{"formula": "SnSO5", "sg": "Pnma", "case": "on the lattice of TiSO5", "xc": "DFT-PBE", "conduction-band effective mass [m_e]": 0.52}
{"formula": "Pd2NiAg2Cu7", "sg": "Pmm2", "xc": "DFT-PBE", "density of states within about 0.4 eV of the Fermi energy [states/eV per atom]": 0.425}
{"formula": "YLuO3", "sg": "P-3m1", "xc": "PW91", "theoretical direct band gap [eV]": 4.547}
{"formula": "WMoS3Se", "sg": "P3m1", "xc": "rev-vdW-DF2", "theoretical direct band gap [eV]": 1.400}
{"formula": "CaFe2S4", "sg": "I41/amd", "xc": "DFT-PBEsol", "magnetic moment per atom [μB/atom]": 0.00}
{"formula": "Sn2CSi5", "sg": "Cmm2", "xc": "PET-OMAD-S (machine-learned potential)", "remark": "without LO-TO splitting", "highest Γ-point phonon frequency [cm-1]": 584}
{"formula": "HfZrSn2O8", "sg": "Cmm2", "xc": "MACE-MPA-0+D3(BJ) (machine-learned potential)", "GH [GPa]": 84.47, "E_Hill [GPa]": 220.6}
{"formula": "Ni7AuIn4", "sg": "P-6m2", "case": "at 8 GPa", "xc": "LAK", "density of states within about 0.4 eV of the Fermi energy [states/eV per atom]": 0.592}
{"formula": "GeSi2O6", "sg": "C2", "case": "-2% biaxial strain in the (001) plane", "xc": "rigid-ion Morse (force field)", "atomic volume [Å³/atom]": 13.2}
{"formula": "LaSc5Al2O12", "sg": "Cm", "xc": "SevenNet-0 (machine-learned potential)", "minimum optical phonon frequency ω_min at the Γ point (imaginary modes negative) [cm-1]": 52.43}
{"formula": "MoGeSi", "sg": "Fdd2", "xc": "DFT-r2SCAN", "lattice parameter a [Å]": 4.692, "cell parameter along the b axis [Å]": 8.774, "cell length c [Å]": 8.293, "ρ_calc [g/cc]": 7.653, "mean distance to the closest neighbouring atom [Å]": 2.571}
{"formula": "HgGaTe2", "sg": "R-3m", "xc": "PET-OMat-S (machine-learned potential)", "GH [GPa]": 12.23, "E_Hill [GPa]": 33.63, "elastic stiffness c11 [GPa]": 64.21, "elastic stiffness c12 [GPa]": 35.33, "elastic stiffness c13 [GPa]": 32.42, "elastic stiffness c33 [GPa]": 74.76}